formula  theory  remark  separation work [J/m2]
Pnma Ru4Si3(001) on Fm-3m ThO2(111)  r²SCAN+rVV10  this method failed a lab check: work of separation  1.13